Formula & Space group & Method & Remark & Result \\
\hline
tetragonal Rb$_{2}$BaOsO$_{4}$ & I$\bar{4}$, tetragonal & HSE06 & - & sizes of the largest moments within atomic spheres (Os) 0.84 μB; sizes of the largest moments within atomic spheres (O) 0.14 μB \\
tetragonal BaMnCl$_{4}$ & I4$_{1}$/amd, tetragonal & r2SCAN+U+rVV10 & - & nearest neighbours (Mn–Cl) 2.36 Å; nearest neighbours (Ba–Cl) 3.10 Å \\
Y5ZrN6 & C2/m & r2SCAN & - & width of hyperbolic range 0.00 eV; mean interband ε2 from 800 to 2500 nm 1.2 \\
TlNbV2O8 & Pnma & r2SCAN & - & electrons per atom (filled shells, Tl 6s) 1.9; band centre from the valence band top (filled shells, Tl 6s) -1.83 eV; electrons per atom (filled shells, Tl 6p) 0.4; band centre from the valence band top (filled shells, Tl 6p) -2.24 eV; electrons per atom (filled shells, Nb 4d) 2.4; band centre from the valence band top (filled shells, Nb 4d) -3.76 eV \\
monoclinic Cs$_{2}$UO$_{2}$Br$_{4}$ & P2$_{1}$/c, monoclinic & r2SCAN+rVV10 & - & shear modulus 6.1 GPa; Young's modulus 16.1 GPa; Poisson ratio 0.32; density 4.82 g/cm³; hydrostatic bulk modulus 14.9 GPa; universal anisotropy index 0.64 \\
cubic SrPd$_{4}$Ag & F$\bar{4}$3m, cubic & r2SCAN & - & mean Bader charge (Sr) 1.38 e; mean Bader charge (Pd) -0.36 e; mean Bader charge (Ag) 0.06 e \\
monoclinic Na$_{3}$Sm$_{2}$TbTe$_{6}$ & C2/m, monoclinic & HSE06 & 4f levels left out & calculated least direct gap 2.34 eV; calculated band gap with spin-orbit coupling 1.42 eV; calculated least direct gap with spin-orbit coupling 2.21 eV \\
rhombohedral Sc$_{2}$Al$_{3}$Ge & R$\bar{3}$m, rhombohedral & r2SCAN & - & states at the Fermi level 0.31 per eV per atom \\
rhombohedral YSc$_{2}$S & R3m, rhombohedral & r2SCAN & - & absorption of a small sphere in water (400 to 700 nm) 25 μm²/μm³; absorption of a small sphere in water (700 to 1350 nm) 5.8 μm²/μm³ \\
CsCl-type TiOs & - & r2SCAN & - & nearest neighbours (Ti–Os) 2.67 Å \\
trigonal ordered W$_{0.5}$Mo$_{0.5}$TeSe & P$\bar{3}$m1, trigonal & r2SCAN+rVV10 & - & gap slope with pressure 32.7 meV/GPa; calculated gap slope with log volume -1.20 eV; calculated least direct gap slope with log volume -1.23 eV; hydrostatic bulk modulus 36.6 GPa \\
tetragonal ScSi$_{2}$ & I4$_{1}$/amd, tetragonal & r2SCAN & - & states at the Fermi level 0.40 per eV per atom \\
triclinic C$_{20}$H$_{12}$FeN$_{8}$Pd & P$\bar{1}$, triclinic & r2SCAN+rVV10 & - & electron mass within layers 25 m_e; electron density of states mass 16 m_e; effective density of conduction states at 300 K 1.6e+21 per cm³; distance to the next conduction band 0.31 eV; hole mass 4.0 m_e; hole mass within layers 2.7 m_e \\
CaMnP2O7 (calcium manganese diphosphate) & P-1, triclinic & r2SCAN+U & - & elastic constant (C11) 72.6 GPa; elastic constant (C12) 45.2 GPa; elastic constant (C13) 58.6 GPa; elastic constant (C22) 175 GPa; elastic constant (C23) 46.0 GPa; elastic constant (C33) 163 GPa \\
orthorhombic Rb$_{2}$AgH$_{3}$ & Fmmm, orthorhombic & r2SCAN+rVV10 & - & field gradient Vzz (Ag) 34.0 ×10²¹ V/m²; field gradient's asymmetry (Ag) 0.17 \\
orthorhombic BaF & Fddd, orthorhombic & r2SCAN & - & nearest neighbours (Ba–F) 2.66 Å \\
monoclinic Y$_{2}$Ti$_{4}$Si$_{3}$N$_{3}$ & C2/c, monoclinic & r2SCAN & - & states at the Fermi level per eV per atom of its element (Y 4d) 0.47; states at the Fermi level per eV per atom of its element (Ti 3d) 0.87; states at the Fermi level per eV per atom of its element (Si 3p) 0.14; states at the Fermi level per eV per atom of its element (N 2p) 0.062 \\
tetragonal Ca$_{4}$PdPt$_{3}$ & P4/mmm, tetragonal & r2SCAN & - & resistivity times mean free path along worst axis 42.8 ×10⁻¹⁶ Ω m² \\
La8SnBi3Te4 & R-3m & r2SCAN+rVV10 & - & interband ε2 (3 eV) 9.3; interband ε2 (5 eV) 9.4 \\
tetragonal LaRh$_{2}$Al$_{2}$ & I4/mmm, tetragonal & r2SCAN & - & reflectance (450 nm) 57 %; reflectance (550 nm) 55 %; reflectance (633 nm) 52 %; reflectance (650 nm) 52 % \\
triclinic C$_{22}$H$_{20}$CuN$_{4}$O$_{6}$ & P$\bar{1}$, triclinic & HSE06 & - & calculated least direct gap 3.35 eV \\
hexagonal Y$_{3}$Pd$_{2}$In$_{4}$ & P$\bar{6}$, hexagonal & r2SCAN & - & nearest neighbours (Pd–In) 2.78 Å; nearest neighbours (Y–Pd) 2.96 Å; nearest neighbours (In–In) 2.97 Å \\
rhombohedral Zr$_{3}$Ta$_{2}$C$_{5}$ & R$\bar{3}$m, rhombohedral & r2SCAN & - & elastic constant (C11) 537 GPa; elastic constant (C12) 131 GPa; elastic constant (C13) 148 GPa; elastic constant (C33) 525 GPa; elastic constant (C44) 216 GPa; elastic constant (C14) 20.5 GPa \\
tetragonal Zr$_{4}$MnPd & P4/mcc, tetragonal & r2SCAN & - & mean Bader basin volume (Zr) 19.3 Å³; mean Bader basin volume (Mn) 20.8 Å³; mean Bader basin volume (Pd) 22.5 Å³ \\
NbVMo4 & P4/mmm & r2SCAN & - & unscreened plasma energy of free electrons 6.94 eV; least unscreened plasma energy over polarisations 6.27 eV; lowest plasmon 11.17 eV; sunlight absorbed by an opaque piece 34 %; daylight through a 10 nm film 14 %; width of hyperbolic range 0.00 eV \\
orthorhombic BaPt$_{2}$Ga$_{2}$ & Fddd, orthorhombic & r2SCAN & - & states at the Fermi level 0.26 per eV per atom \\
LaCuAgIn & F-43m & r2SCAN & - & colour CIELAB (L*) 81; colour CIELAB (a*) 0.00; colour CIELAB (b*) 21; colour CIELAB (C*) 21 \\
orthorhombic Sr$_{5}$In$_{2}$ & Ibam, orthorhombic & r2SCAN & - & interband ε2 (3 eV) 6.2; interband ε2 (5 eV) 2.6 \\
tetragonal Sr$_{2}$Ir$_{3}$CuSn$_{4}$ & P$\bar{4}$m2, tetragonal & r2SCAN & - & permittivity at 633 nm (ε1) -5.8; permittivity at 633 nm (ε2) 11 \\
monoclinic Na$_{3}$AgCl$_{6}$ & P2$_{1}$/c, monoclinic & r2SCAN+rVV10 & - & field gradient Vzz (Ag) -14.6 ×10²¹ V/m²; field gradient's asymmetry (Ag) 0.12 \\
V5FeRu6 & Cmmm & r2SCAN & - & electrons per atom (filled shells, V 3d) 3.8; band centre from the Fermi level (filled shells, V 3d) -2.78 eV; electrons per atom (filled shells, Fe 3d) 6.4; band centre from the Fermi level (filled shells, Fe 3d) -3.79 eV; electrons per atom (filled shells, Ru 4d) 7.3; band centre from the Fermi level (filled shells, Ru 4d) -3.48 eV \\
monoclinic RbYbP$_{4}$O$_{12}$ & P2$_{1}$/c, monoclinic & r2SCAN & - & magnetic moment 0.06 μB per atom \\